Calculated properties

- hexagonal BC$_{7}$ (space group P6$_{3}$/mmc): r2SCAN+D4 magnetic moment 0.0 μB/atom
- monoclinic OsGaPdAsTe$_{2}$ (space group P2$_{1}$/c): rev-vdW-DF2 magnetic moment 0.0 μB/atom
- orthorhombic PbTlZr$_{16}$C$_{8}$Te$_{6}$ (space group Amm2): r²SCAN magnetic moment 0.0 μB/atom
- cubic PtBiSe (space group P2$_{1}$3): GGA-PBEsol magnetic moment 0.0 μB/atom
- tetragonal AgZr$_{4}$Se$_{2}$ (space group I4/mmm): r²SCAN (remark: the magnetic order is undecided) magnetic moment 0.0 μB/atom
- triclinic Nb$_{4}$Zr$_{4}$CuLi$_{11}$Te$_{8}$O$_{48}$ (space group P1): r2SCANh magnetic moment 0.0 μB/atom
- monoclinic VMgN$_{2}$ (space group P2/c): r²SCAN magnetic moment 0.0 μB/atom
- Ag8Ru8O27 (space group C222): r²SCAN magnetic moment 0.0 μB/atom
- orthorhombic Fe$_{5}$B$_{6}$ (space group Cmmm): r²SCAN magnetic moment 0.8 μB/atom
- rhombohedral TiGeO$_{3}$ (space group R$\bar{3}$): r²SCAN magnetic moment 0.0 μB/atom
- W2Sn (space group P4/nmm): r²SCAN magnetic moment 0.0 μB/atom
- Sr3PbSe3S (space group Pm-3m): r2SCAN+rVV10 magnetic moment 0.0 μB/atom
- cubic NiCo$_{3}$ (space group Pm$\bar{3}$m): r²SCAN magnetic moment 1.6 μB/atom
- tetragonal InFePt$_{2}$ (space group P4/mmm): r²SCAN magnetic moment 0.0 μB/atom
- rhombohedral Zn$_{2}$Ca$_{4}$Sr$_{2}$As$_{2}$Se$_{5}$ (space group R$\bar{3}$m): r2SCAN+rVV10 magnetic moment 0.0 μB/atom
- Pa4N5Te3 (space group Cmcm): r²SCAN magnetic moment 0.0 μB/atom
- BaCaZnGa2GeO8 (space group Pc): r²SCAN magnetic moment 0.0 μB/atom
- rhombohedral ordered Ba$_{0.75}$Sr$_{0.25}$O$_{2}$ (space group R$\bar{3}$): r2SCAN+rVV10 magnetic moment 0.0 μB/atom
- monoclinic HfMgDy$_{2}$O$_{6}$ (space group P2$_{1}$/c): r²SCAN (remark: 4f moments left out) magnetic moment 0.0 μB/atom
- rhombohedral CaTl$_{2}$Te$_{2}$ (space group R$\bar{3}$m): optB86b-vdW magnetic moment 0.0 μB/atom
- monoclinic Ba$_{4}$NaSiS$_{4}$ (space group C2): r²SCAN magnetic moment 0.0 μB/atom
- monoclinic MoScMgNaO$_{6}$ (space group C2): r²SCAN magnetic moment 0.0 μB/atom
- monoclinic BiNa$_{3}$O$_{4}$ (space group P2/c): r²SCAN magnetic moment 0.0 μB/atom
- monoclinic ordered Cs$_{0.5}$Rb$_{0.5}$Sc$_{2}$Hf$_{2}$N$_{5}$ (space group P2/m): r²SCAN magnetic moment 0.0 μB/atom